DFT results

## Al4P3Sb (space group Amm2)
DFT-PBE results
volume per atom: 23.0 Å^3/atom